1. Sc4BiAs2 (P21/m), neutral Sc vacancy (3-fold site), 28-atom cell: GGA-PBEsol density of states within about 0.4 eV of the Fermi level 0.598 states/eV per atom
2. Bi₃Ba₄LiO₁₂ (No. 229): GGA-PBEsol (remark: doubtful) hole mass (harmonic mean over directions) 1.117 m_e
3. CuAsF₅ (No. 15), two-dimensional crystal, 2 layers: DFT-LDA (remark: not the ground state; doubtful: the k-points may have missed a band edge, or a crossing of bands) calculated band gap 0.51 eV
4. W₂TaN₃ (No. 156), neutral nitrogen-site vacancy (site 4 of 6), 48-atom cell, from the pure elements: PET-OMat-S (machine-learned potential) formation energy 1.65 eV
5. Ru2RhAl3 (P4/mmm), neutral Al vacancy (next to 8 Ru), 24-atom cell, from the pure elements: HSE (remark: doubtful: it includes the strain energy of another functional's geometry) formation energy 5.72 eV
6. CdAg₂GeTe₂S₂ (No. 5): mTASK mean electron effective mass 0.18 electron masses
7. Sn₃Ir₂Ti₃ (No. 189), tungsten substituting for titanium, 1 in 9: r²SCAN substitution energy 2.16 eV
8. NaCl-type indium monoselenide, vanadium substituting for indium, 12.5% V: BEEF-vdW (remark: doubtful) density of states within about 0.4 eV of the Fermi level 0.405 states/eV per atom, net spin moment of the cell 2.268 μB